First-principles data

## W(NtBu)2(NMe2)2 adsorbed on amorphous Al2O3 with 7.2 F per nm², 0.45 intact molecules per nm²
rev-vdW-DF2//r2SCAN+rVV10 results
remark: not checked against measurements; one small patch, and a learned potential made the glass; the surface is metastable, as it has a lower form
adsorption energy (negative if bound): -1.95 eV

## adsorbed Co(CH2CHCH2)(CO)3 on Si-terminated CoSi2(111) carrying 6.1 pre-adsorbed Co per nm², cell cross-section 1.49 nm^2
rev-vdW-DF2 results
remark: this method missed its lab check on clean surfaces; a bond is so stretched that an adsorbate may be little more than its pieces
adsorption energy E_ads (negative = bound): -2.78 eV